Task: estimate the r2SCAN result for Y5MgS6 (space group C2/m).
Answer: N_4d(EF) of Y in states/(eV·Y atom) 0.67 and N_3p(EF) of S in states/(eV·S atom) 0.056

Q: What does r2SCAN give for TiPt5Sb (space group P4/mmm)?
A: The imaginary part of the interband dielectric function at 0.5 eV is 27, the imaginary part of the interband dielectric function at 0.75 eV is 31, the imaginary part of the interband dielectric function at 1 eV is 27, the imaginary part of the interband dielectric function at 1.25 eV is 42, the imaginary part of the interband dielectric function at 1.5 eV is 49 and the imaginary part of the interband dielectric function at 2 eV is 43.

Task: estimate the r2SCAN result for CuGa5S8 (space group C2).
Answer: ΔE(VB1–VB2) 0.02 eV

Q: What does r2SCAN give for Y5Rh4Ge10 (space group P4/mbm)?
A: The G-modulus is 56.1 GPa, the modulus of elasticity is 145 GPa, the Poisson's ratio σ is 0.29, the density ρ is 7.26 g/cm^3, the bulk modulus B is 116 GPa and the universal elastic anisotropy (AU) is 0.17.

Task: estimate the r2SCAN+rVV10 result for La6IrSe3S2 (space group C2/m).
Answer: G-modulus 35.8 GPa, modulus of elasticity 92.8 GPa, Poisson's ratio σ 0.30, density ρ 6.77 g/cm^3, bulk modulus B 75.5 GPa and universal elastic anisotropy (AU) 0.97

Q: What does r2SCAN give for CaCuAlSi2 (space group I-4m2)?
A: The worst-axis ρ0λ is 26.7 ×10⁻¹⁶ Ω m².

Q: What does r2SCAN give for La21Co8Sn7C12 (space group Fm-3m)?
A: The electric field gradient Vzz at Co is -1.62 ×10²¹ V/m², the Co-site field-gradient asymmetry parameter is 0.00, the Co NQCC (absolute value) is 16.5 MHz, the Co NQR frequency ν_NQR (highest line) is 3.53 MHz, the electric field gradient Vzz at C is 0.79 ×10²¹ V/m² and the C-site field-gradient asymmetry parameter is 0.96.

Q: What does r2SCAN give for Sc12Mn5C15 (space group P-62m)?
A: The number of 3d electrons per scandium atom in filled states is 1.7, the mean energy of the filled scandium 3d states measured from the Fermi level is -2.81 eV, the number of 3d electrons per manganese atom in filled states is 5.7, the mean energy of the filled manganese 3d states measured from the Fermi level is -2.64 eV, the number of 2p electrons per carbon atom in filled states is 3.3 and the mean energy of the filled carbon 2p states measured from the Fermi level is -3.72 eV.